Y2Ge2O7 [P21/m] by r²SCAN => compression modulus 102 GPa